Computed values

At the PET-MAD-S 1.6+D3(BJ) (machine-learned potential) level, HfTe2I2 (space group P-1) shows a formation enthalpy of -0.92 eV atom⁻¹.
According to rev-vdW-DF2, ordered MoS0.5Se1.5 (space group P3m1) has a formation enthalpy of -0.76 eV atom⁻¹.
According to PBEsol, Ti2Ta2CoAl7 (space group Imm2) has a formation enthalpy of -0.32 eV atom⁻¹.
According to r2SCAN, LiMg2La (space group Fm-3m) has a formation enthalpy of -0.03 eV atom⁻¹.
At the r2SCAN level, Ba2TiRuO6 (space group P4/mmm) shows a formation enthalpy of -2.70 eV atom⁻¹.
According to SevenNet-0 (machine-learned potential), CuPt-ordered InAs0.5Sb0.5 (space group R3m) has a formation enthalpy of -0.16 eV atom⁻¹.
According to vdW-DF2, Nb2IrGe2 (space group P4/mbm) (remark: doubtful: it includes the strain energy of another functional's geometry) has a formation enthalpy of 0.03 eV atom⁻¹.
According to PBEsol, Hf4Si2GeZn (space group P-6m2) has a formation enthalpy of -0.37 eV atom⁻¹.
According to mBEEF, VCo4Ga3 (space group I4/mmm) (remark: doubtful: it includes the strain energy of another functional's geometry) has a formation enthalpy of -0.41 eV atom⁻¹.
According to PBEsol, V2Pd3 (space group I4/mmm) has a formation enthalpy of -0.25 eV atom⁻¹.
When TeO2 (P41212) is measured, the formation enthalpy is -77.58 kcal/mol (291 K). According to SevenNet-l3i5+D3(BJ) (machine-learned potential), TeO2 (tellurium dioxide) (space group P-42_1m) (remark: doubtful: it relaxed to a cell whose proportions differ from the given one's by over 8%) has a formation enthalpy of -1.06 eV atom⁻¹.
According to BLYP, Hg4Zn3Se2Te5 (space group R3m) (remark: doubtful: it includes the strain energy of another functional's geometry) has a formation enthalpy of -0.39 eV atom⁻¹.